| crystal | symmetry | system | functional | remark | result | measured |
|---|---|---|---|---|---|---|
| indium phosphide | - | (110) film, t ≈ 8 Å, outermost P atoms replaced with N | LDA | - | conduction band minimum below the vacuum level 5.0 eV | - |
| TiNbRu2 | P4/mmm | (110) surface, 8.6 Å film | AM05 | doubtful: it includes the strain energy of another functional's geometry | surface energy 2.6 J/m^2 | - |
| LaB5C | P4mm | - | PET-MAD-S 1.6 (machine-learned potential) | - | incompressibility 173 GPa | - |
| ordered NiGe0.5Si0.5 | Pmn21 | - | PBEsol | - | DOS near E_F (about ±0.2 eV) 0.260 states/eV per atom | - |
| ordered Cs0.5Rb0.5 | - | (010) film, around 13 Å in thickness, indices relative to the ordered structure's axes, outermost Cs exchanged for Na | PBEsol | - | work function φ 2.3 eV | - |
| ordered BiSbS1.5Te0.25Se1.25 | Pm | - | r2SCAN+rVV10 | doubtful: it includes the strain energy of another functional's geometry | E_mix (ref. Bi2Sb2S3Te3 and Bi2Sb2S3Se3, both R3m) 6.400 meV per atom | - |
| Ni3Fe | Pmmn | (100) surface, 6.0 Å thick layer | r2SCAN | - | DOS near E_F (about ±0.2 eV) 0.882 states/eV per atom; degree of spin polarisation around E_F -69.75 %; highest spin magnetic moment among all atomic sites 3.158 μB | - |
| AlGaSb2 | P-4m2 | - | WC | - | E_mix (ref. AlSb and GaSb, both F-43m) 3.478 meV per atom | - |
| selenium | P3121 | - | HSE06@PBE | - | calculated largest spacing between adjacent energy levels near the Fermi level 0.988 eV; calculated electronic gap between occupied and empty levels 0.988 eV | band gap 1.8 eV (grey (trigonal)) |
| NiCoSi4 | R-3m | (11-20) surface, 5.7 Å thick layer | PBE | - | surface energy 1.6 J/m^2 | - |
| SnSi3 | P3m1 | (11-20) surface, 8.1 Å film, hydrogen-capped | PBE | - | conduction band minimum below the vacuum level 3.3 eV | - |
| MoAs2 | I4/mmm | (100) surface, 5.0 Å film | RPBE | - | DOS near E_F (about ±0.2 eV) 0.579 states/eV per atom | - |